First-principles data

Hf2SnSSe5 in P3m1 | HSE06+D3(BJ) | volume per atom 23.4 Å³ per atom
Co3PtNi2 in P3m1 | PET-OMat-S (machine-learned potential) | volume per atom 11.9 Å³ per atom